DFT results

GGA-PBEsol predicts that YRu3B2 (space group P6/mmm) has a DOS near EF (about ±0.4 eV) of 0.681 states/eV per atom. AM05 gives Cu3Au-type NiPt3 a DOS near EF (about ±0.4 eV) of 1.450 states/eV per atom, a spin polarization P close to the Fermi level of -28.22 % and a largest local magnetic moment (spin contribution) of 0.633 μ_B. GGA-PBEsol predicts that a neutral vacant Fe site (VFe) in FeTi (space group Pm-3m) (calculated in a cell of 32 atoms) has a DOS near EF (about ±0.4 eV) of 0.433 states/eV per atom. RPBE gives Al-site Ge (GeAl) (site 1 of 2) in scandium trialuminide (ScAl3) (space group P4/mmm) (8.33% Ge doping, -1.5% biaxial strain in the (001) plane) a DOS near EF (about ±0.4 eV) of 0.358 states/eV per atom. BLYP gives LiFeP (space group P4/nmm) a DOS near EF (about ±0.4 eV) of 0.559 states/eV per atom. PW91 gives MgTi2O4 (space group I41/amd) a DOS near EF (about ±0.4 eV) of 0.587 states/eV per atom. GGA-PBE gives Zr-site Ti (TiZr) (site 2 of 2) in Hf2Zr2NbN5 (space group R3m) (16.7% Ti-doped) a DOS near EF (about ±0.4 eV) of 0.357 states/eV per atom. GGA-PBE gives a neutral vacant N site (VN) in Ti4Al2CN (space group P-3m1) (calculated in a cell of 32 atoms) a DOS near EF (about ±0.4 eV) of 0.547 states/eV per atom. optB88-vdW gives Ti-site Hf (HfTi) in titanium monoboride (TiB) (space group Pnma) (25% Hf-doped) a DOS near EF (about ±0.4 eV) of 0.542 states/eV per atom. GGA-PBEsol predicts that a neutral Zn interstitial (Zn(i)) in SrZn13 (space group Fm-3c) (calculated in a cell of 28 atoms) has a DOS near EF (about ±0.4 eV) of 0.218 states/eV per atom. GGA-PBEsol predicts that FePtPd (space group P1) has a DOS near EF (about ±0.4 eV) of 0.818 states/eV per atom, a spin polarization P close to the Fermi level of -45.98 % and a largest local magnetic moment (spin contribution) of 3.130 μ_B. r²SCAN predicts that Bi substituting for Sn in SnZnSeTe (space group R3m) (1 in 7) has a DOS near EF (about ±0.4 eV) of 0.220 states/eV per atom. r²SCAN+D3(BJ) predicts that SnPb2CGe2 (space group C2) has a DOS near EF (about ±0.4 eV) of 0.213 states/eV per atom. GGA-PBEsol predicts that Hf-site La (LaHf) in HfNbO4 (space group P-4m2) (1/4 substitution) has a DOS near EF (about ±0.4 eV) of 0.224 states/eV per atom. GGA-PBE gives C-site B (BC) in rock-salt hafnium carbide (space group Fm-3m) (1/16 substitution) a DOS near EF (about ±0.4 eV) of 0.161 states/eV per atom. r²SCAN predicts that Li substituting for Pt in L12 ScPt3 (space group Pm-3m) (4.17% Li) (remark: doubtful) has a DOS near EF (about ±0.4 eV) of 0.527 states/eV per atom.